Calculated properties

With PET-MAD-S 1.6 (machine-learned potential), we obtain for YAlSc4In2N8 (C2/m, monoclinic) an aggregate shear-wave velocity VS of 4.634 km s⁻¹ and a ΘD (elastic) of 673.3 K. With PBE, we obtain for CdPbSe2 (P4/mmm, tetragonal) an aggregate shear-wave velocity VS of 1.827 km s⁻¹ and a ΘD (elastic) of 202.4 K. Calculations on CaZnCu4O6 (Pmm2) with MACE-MPA-0 (machine-learned potential) yield an aggregate shear-wave velocity VS of 2.344 km s⁻¹ and a ΘD (elastic) of 345.0 K. With MACE-MPA-0 (machine-learned potential), we obtain for AlGaSb2 (Pmn2_1, orthorhombic) an aggregate shear-wave velocity VS of 2.327 km s⁻¹ and a ΘD (elastic) of 249.1 K. With Stillinger-Weber (force field), we obtain for Cd2Zn2SeS3 (Fmm2, orthorhombic) an aggregate shear-wave velocity VS of 2.713 km s⁻¹ and a ΘD (elastic) of 316.5 K. Calculations on Mg3ZnSn2O8 (R-3m, rhombohedral) with r2SCAN+D3(BJ)-ATM yield an aggregate shear-wave velocity VS of 3.566 km s⁻¹ and a ΘD (elastic) of 530.7 K. With MACE-MPA-0 (machine-learned potential), we obtain for LaY7O8H8 (P4mm, tetragonal) an aggregate shear-wave velocity VS of 3.724 km s⁻¹ and a ΘD (elastic) of 524.9 K. With MACE-MPA-0 (machine-learned potential), we obtain for Sc2Al3InN6 (P1, triclinic) an aggregate shear-wave velocity VS of 3.965 km s⁻¹ and a ΘD (elastic) of 567.5 K. With PBEsol, we obtain for L10 AgPd (P4/mmm, tetragonal) an aggregate shear-wave velocity VS of 2.053 km s⁻¹ and a ΘD (elastic) of 276.0 K. Calculations on ScInAl4N6 (Cm, monoclinic) with PET-OMAD-S+D3(BJ) (machine-learned potential) yield an aggregate shear-wave velocity VS of 4.402 km s⁻¹ and a ΘD (elastic) of 647.8 K. Calculations on K2Pb3P (R-3m, rhombohedral) with PET-OMat-S (machine-learned potential) (remark: doubtful: it relaxed to a cell whose proportions differ from the given one's by over 8%) yield an aggregate shear-wave velocity VS of 1.424 km s⁻¹ and a ΘD (elastic) of 147.3 K. With PBE, we obtain for Zn3CdO4 (Pm-3m) an aggregate shear-wave velocity VS of 2.805 km s⁻¹ and a ΘD (elastic) of 418.6 K. Calculations on RbK3Hg2O4 (Amm2, orthorhombic) with MACE-MPA-0 (machine-learned potential) yield an aggregate shear-wave velocity VS of 1.786 km s⁻¹ and a ΘD (elastic) of 206.8 K. With PET-OMat-S (machine-learned potential), we obtain for Na6ZnSe2S2 (Cmc21) an aggregate shear-wave velocity VS of 2.098 km s⁻¹ and a ΘD (elastic) of 244.1 K. With PET-OMat-S (machine-learned potential), we obtain for Cs2SnBr3Cl3 (Fmm2, orthorhombic) an aggregate shear-wave velocity VS of 1.061 km s⁻¹ and a ΘD (elastic) of 105.5 K. Calculations on Cu3AgSO (R3m) with MACE-MPA-0 (machine-learned potential) (remark: doubtful: it relaxed to a cell whose proportions differ from the given one's by over 8%) yield an aggregate shear-wave velocity VS of 0.804 km s⁻¹ and a ΘD (elastic) of 104.9 K. With rigid-ion Morse (force field), we obtain for Li2Al2Si3GeO12 (P1) an aggregate shear-wave velocity VS of 4.284 km s⁻¹ and a ΘD (elastic) of 661.0 K. Calculations on PdAuIn8 (C222, orthorhombic) with MACE-MPA-0 (machine-learned potential) yield an aggregate shear-wave velocity VS of 0.915 km s⁻¹ and a ΘD (elastic) of 105.8 K. Calculations on Fe3CoNi4B4 (Amm2) with PET-OMat-S (machine-learned potential) yield an aggregate shear-wave velocity VS of 3.727 km s⁻¹ and a ΘD (elastic) of 600.6 K. Calculations on Ag3LiCd2 (P-3m1, trigonal) with PET-OMat-S (machine-learned potential) yield an aggregate shear-wave velocity VS of 1.244 km s⁻¹ and a ΘD (elastic) of 158.3 K. With PET-OMAD-S (machine-learned potential), we obtain for Al8Sb3As3Bi2 (Fmm2) an aggregate shear-wave velocity VS of 2.450 km s⁻¹ and a ΘD (elastic) of 270.0 K. With PBEsol, we obtain for MgCdGe2As4 (I-4) an aggregate shear-wave velocity VS of 2.345 km s⁻¹ and a ΘD (elastic) of 267.6 K. Calculations on Mg2Y4Ni2CuAg (Amm2, orthorhombic) with PET-OMat-S (machine-learned potential) yield an aggregate shear-wave velocity VS of 2.060 km s⁻¹ and a ΘD (elastic) of 246.8 K. With EAM (force field), we obtain for FePtNi6 (Fm-3m, cubic) an aggregate shear-wave velocity VS of 2.544 km s⁻¹ and a ΘD (elastic) of 381.2 K.